Simulation summary

(-111)-oriented monoclinic ZrO2 after surface hydroxylation (4.5 × 10¹⁴ OH/cm² in bridging sites), surface Zr atom (bonded to 6 O, and to O of the adsorbate; 1.6 Å below the adsorbate-free surface's top heavy atom) beside the adsorbed product of the step OH* + MeSO3H → O3SMe* + H2O, coverage 0.75 × 10¹⁴ cm⁻² / PBEsol ΔSCF on r2SCAN+rVV10 geometries (remark: its lab check passed, but had no case like this; the product may have lower forms; less sure for a transition metal in a compound) / ΔBE(Zr 3d5/2) vs. the substrate peak -0.23 eV
α-cristobalite SiO2(101) at a surface fluorine coverage of 4.9 nm⁻², Zr atom (bonded to 4 Cl, and to F of the surface) of intact adsorbed ZrCl4, coverage 0.61 × 10¹⁴ cm⁻² / r2SCAN ΔSCF on r2SCAN+rVV10 geometries (remark: not checked against measurements; less sure for a transition metal in a compound) / Zr 3d5/2 core-level shift with respect to Zr bound to 4 Cl atoms in gaseous ZrCl4 -0.58 eV / Zr 3d5/2 CLS in the initial-state approximation, relative to Zr bonded to 4 Cl in an isolated ZrCl4 molecule 0.00 eV / final-state relaxation contribution to the Zr 3d5/2 chemical shift from zirconium bonded to 4 chlorine atoms in the free ZrCl4 molecule -0.58 eV